- non-crystalline In-Zn oxide of metal composition In:Zn = 1:3, In atom (with a share of the trapped electrons; neighbours O at 2.08, 2.16 and 2.20 Å; nearest metal Zn at 2.57 Å; 4.0 Å from the defect) at interstitial H (charge -1; as a hydroxyl; nearest metals Zn at 2.2 Å, Zn at 2.3 Å, Zn at 2.4 Å, Zn at 2.6 Å and In at 2.8 Å): HSE06 ΔSCF on r2SCAN geometries (remark: not checked against measurements; a learned potential made the glass; it may ionize in a larger cell; metals trap two of the electrons, and in HSE06 such forms are almost never as stable as charge +1; without the cell's charged background, about 0.2 eV higher per unit of positive charge) core-level In 3d binding-energy shift (relative to its element's mean in the defect-free film) -0.53 eV
- amorphous indium gallium zinc oxide with an atomic ratio of In:Ga:Zn = 3:1:2, nearest metal to an H on metal at an O vacancy holding two H (charge 0): LAK ΔSCF on r2SCAN geometries (remark: not checked against measurements; a learned potential made the glass; some sites include a lasting rearrangement of the glass) core-level In 3d binding-energy shift (relative to its element's mean in the defect-free film, mean over 5 sites where that is In) 0.03 eV, core-level In 3d binding-energy shift (relative to its element's mean in the defect-free film, lowest of 5 sites where that is In) -0.20 eV, core-level In 3d binding-energy shift (relative to its element's mean in the defect-free film, highest of 5 sites where that is In) 0.25 eV, scatter (1σ) of the core-level In 3d binding-energy shift (over 5 sites where that is In) 0.18 eV
- melt-quenched amorphous InGaZnO4 (quench rate 270 K/ps), In atom (neighbours O at 2.06, 2.09, 2.13, 2.15 and 2.25 Å; nearest metal Ga at 3.01 Å), quenched, defect-free, sample ID 5: r2SCAN ΔSCF (remark: not checked against measurements; a learned potential made the glass) core-level In 3d binding-energy shift (relative to its element's mean in the defect-free film) 0.07 eV
- amorphous In-Ga-Zn oxide (In:Ga:Zn = 3:1:1), In atom (neighbours O at 2.13, 2.16, 2.20, 2.26 and 2.57 Å; H at 1.79 Å; nearest metal Ga at 3.01 Å; 1.79 Å from the defect) at interstitial H (charge -1; as H on metal; nearest metals In at 1.8 Å, Ga at 1.8 Å, In at 3.1 Å, Ga at 3.1 Å and In at 3.4 Å): LAK ΔSCF on r2SCAN geometries (remark: not checked against measurements; a learned potential made the glass; usually not the lowest form at this charge; without the cell's charged background, about 0.2 eV higher per unit of positive charge) core-level In 3d binding-energy shift (relative to its element's mean in the defect-free film) -0.26 eV
- amorphous indium gallium zinc oxide with an atomic ratio of In:Ga:Zn = 2:1:2, In atom (with a share of the trapped electrons; neighbours O at 2.17, 2.24, 2.24 and 2.30 Å; nearest metal Zn at 2.71 Å; 3.9 Å from the defect) at interstitial H (charge -1; as a hydroxyl; nearest metals In at 2.6 Å, Zn at 2.7 Å, In at 2.7 Å, In at 2.7 Å and In at 2.8 Å): LAK ΔSCF on r2SCAN geometries (remark: not checked against measurements; a learned potential made the glass; it may ionize in a larger cell; metals trap two of the electrons, and in HSE06 such forms are almost never as stable as charge +1; includes a lasting rearrangement of the glass; without the cell's charged background, about 0.2 eV higher per unit of positive charge) core-level In 3d binding-energy shift (relative to its element's mean in the defect-free film) -0.84 eV
- amorphous indium gallium zinc oxide with an atomic ratio of In:Ga:Zn = 10:1:1, In atom (with a share of the trapped electrons; neighbours O at 2.06, 2.14 and 2.19 Å; nearest metal In at 3.07 Å; 3.76 Å from the defect) at interstitial H (charge -1; as a hydroxyl; nearest metals In at 2.6 Å, In at 2.7 Å, In at 2.7 Å, In at 2.8 Å and In at 2.9 Å): HSE06 ΔSCF on r2SCAN geometries (remark: not checked against measurements; a learned potential made the glass; it may ionize in a larger cell; metals trap two of the electrons, and in HSE06 such forms are almost never as stable as charge +1; without the cell's charged background, about 0.2 eV higher per unit of positive charge) core-level In 3d binding-energy shift (relative to its element's mean in the defect-free film) -0.34 eV
- amorphous indium gallium zinc oxide with an atomic ratio of In:Ga:Zn = 1:2:1, In atom (neighbours O at 2.02, 2.05, 2.23, 2.29, 2.33 and 2.60 Å; nearest metal Ga at 3.24 Å; 2.66 Å from the defect) at interstitial H (charge +1; as a hydroxyl; nearest metals Ga at 2.5 Å, In at 2.7 Å, Zn at 2.7 Å, In at 2.9 Å and Ga at 2.9 Å): HSE06 ΔSCF on r2SCAN geometries (remark: not checked against measurements; a learned potential made the glass; without the cell's charged background, about 0.2 eV higher per unit of positive charge) core-level In 3d binding-energy shift (relative to its element's mean in the defect-free film) 0.33 eV
- amorphous indium gallium zinc oxide with an atomic ratio of In:Ga:Zn = 5:1:6, In atom (neighbours O at 2.07, 2.09, 2.11, 2.12 and 2.19 Å; nearest metal Zn at 3.06 Å), quenched, defect-free, sample ID 3: LAK ΔSCF on r2SCAN geometries (remark: not checked against measurements; a learned potential made the glass) core-level In 3d binding-energy shift (relative to its element's mean in the defect-free film) -0.42 eV